DFT results

| Compound | Theory | Remark | Rh–C distance in the transition state, breaking bond [Å] | ν_imag of the transition state (magnitude, slab frozen) [cm-1] | net Bader charge of the adsorbate at the transition state [e] | ZPVE correction to the forward barrier height [eV] |
|---|---|---|---|---|---|---|
| RhCl(CO)2(a) → RhCl(CO)(a) + CO(a) on the rhodium (211) surface | rev-vdW-DF2 | it probably has a faster way to split | 2.33 | 160 | -0.57 | -0.01 |